Calculated properties

Calculations on Cu$_2$FeScO$_4$ [P$\bar{3}$m1, no. 164] with r2SCAN+U yield a magnetic moment of 0.00 μB/atom. With r2SCAN, we obtain for SrCuPuSe$_4$ [P2$_1$/m, no. 11] a magnetic moment of 0.63 μB/atom. With r2SCAN, we obtain for HfZrCoSi2 [C2/m] a magnetic moment of 0.00 μB/atom. Calculations on Fe$_4$Ir$_{15}$Pd [P4/mmm, no. 123] with r2SCAN yield a magnetic moment of 0.00 μB/atom.